Calculated properties

Formula; Space group; System; Method; Remark; Result
Hf4AsSnN2; P-6m2; -; DFT (PBEsol); without LO-TO splitting; highest-frequency Γ mode without LO–TO splitting 513 cm^-1
BaSrCa2Sb2O; I4mm; -2.4% biaxial strain in the (001) plane; hybrid DFT (HSE06); -; "length of lattice vector a 4.721 Å; length of lattice vector c 17.82 Å; calculated density 4.721 g/cc; average nearest-neighbor distance 2.801 Å; distance from calcium to the closest atom in its first coordination shell 2.368 Å; largest Ca–ligand distance in the first coordination shell 2.368 Å"
ZnSiN2; I-42d; at 15 GPa; PET-OMat-S+D3(BJ) (machine-learned potential); -; average volume per atom 9.6 Å³ per atom
VCr; Pm-3m; -; LDA (VWN); -; DOS near E_F (about ±0.4 eV) 1.042 states/eV per atom